Computed values

Crystal & Space group & Method & Remark & Magnetization M [μB/atom] & observed \\
\hline
Mg3Co4GaSnGe3 & P4/nmm & DFT (r2SCAN) & - & 0.0 & - \\
orthorhombic In$_{2}$Se$_{5}$ & P2$_{1}$2$_{1}$2$_{1}$, #19 & r²SCAN+D4 & - & 0.0 & - \\
orthorhombic Fe$_{2}$O$_{3}$ & Cmc2$_{1}$, #36 & hybrid DFT (HSE06) & - & 0.0 & Fe2O3 (γ, defect spinel, Fd-3m): saturation moment per atom 0.472 μB (4.2 K) \\
tetragonal Te$_{4}$Th & P4/nbm, #125 & r²SCAN+rVV10 & - & 0.0 & - \\
tetragonal SbTbTe & P4/nmm, #129 & r²SCAN+rVV10 & 4f moments left out & 0.0 & - \\
tetragonal BaLaOs$_{2}$SSnZr$_{3}$ & P4/nmm, #129 & DFT (r2SCAN) & the magnetic order is undecided & 0.0 & - \\
KCo3Al6Si2 & P4mm & DFT (r2SCAN) & - & 0.0 & - \\
hexagonal Co$_{3}$SiW$_{2}$ & P6$_{3}$/mmc, #194 & DFT (PBEsol) & - & 0.0 & - \\
hexagonal Cs$_{2}$Ge$_{5}$La$_{6}$Se$_{7}$ & P-62m, #189 & DFT (r2SCAN) & - & 0.0 & - \\
cubic Ba$_{2}$GeO$_{6}$Ti & Fm-3m, #225 & hybrid DFT (HSE06) & - & 0.0 & - \\
orthorhombic Cu$_{2}$Rb$_{2}$S$_{2}$SeZn & Pnma, #62 & r²SCAN+rVV10 & - & 0.0 & - \\
trigonal Si$_{2}$C$_{2}$H & P-3m1, #164 & r²SCAN+rVV10 & - & 0.0 & - \\